First-principles data

rubidium hydrosulfide (RbSH) (P2_1/m) by r²SCAN -> magnetization M 0.0 μB per atom
F7In4V (Cm) by r²SCAN+U (remark: the magnetic order is undecided) -> magnetization M 0.2 μB per atom